PBEsol gives Mg₂TeSe (space group P4/mmm) (1/1 SL) a CBM effective mass of 0.22 m₀. PBE predicts that BaSrO₄ (space group P4/mmm) (1/1 SL) has a CBM effective mass of 0.60 m₀.